First-principles data

[DFT-LDA] WMoS3Se, sheet (remark: doubtful): ionization energy = 6.13 eV
[DFT (r2SCAN)] ClScTe, 2D sheet: ionization energy = 7.25 eV
[DFT-LDA] MoSeTe, 2D sheet, +2.4% in-plane biaxial strain (remark: doubtful): ionization energy = 5.80 eV
[DFT (r2SCAN)] GeSb2Te4, sheet (remark: doubtful): ionization energy = 4.68 eV
[HSE06@PBE] WSSe, sheet (remark: doubtful): ionization energy = 5.97 eV
[PBE0@PBE] BiSbSeTe2, 2D sheet, uniaxially strained in-plane by +1.5%, normal to a shortest lattice vector: ionization energy = 5.79 eV
[DFT (PBEsol)] GaSe, 2D sheet: ionization energy = 5.88 eV
[DFT (PBE)] Hf2S3Se3Ti, 2D sheet: ionization energy = 5.62 eV
[DFT-LDA] Bi5SbSe9, sheet: ionization energy = 6.06 eV
[DFT (PBE)] Mo3S4Se2, sheet, -0.5% biaxial strain in its plane (remark: doubtful): ionization energy = 5.91 eV
[DFT-LDA] WS2, sheet: ionization energy = 5.95 eV
[optB86b-vdW] SSeZr, 2D sheet, +1% in-plane biaxial strain (remark: doubtful): ionization energy = 6.06 eV